First-principles data

Q: What does r²SCAN+rVV10 give for a W vacancy near the interface of amorphous HfO2 on monolayer WSe2 (3.2 Å into the monolayer WSe2 from interface 2, at a site bonded to 6 Se) (remark: one site in one model; the carrier is trapped on other atoms nearby; not converged with the cell's size; a broken-symmetry spin state; the same calculation in HSE06 missed its lab check)?
A: The trap level Et(-2/-3) measured from EV of the WSe2 monolayer is 0.90 eV.

Q: What does HISS give for an O vacancy near the interface of amorphous Al2O3 on monolayer WSe2 (2.5 Å into the amorphous Al2O3 from interface 2, at a site bonded to 3 Al) (remark: one site in one model; a metastable level in HSE06; not converged with the cell's size; a lower structure may be missing; the same calculation in HSE06 missed its lab check)?
A: The trap level Et(+2/+1) measured from EV of the WSe2 monolayer is 1.09 eV.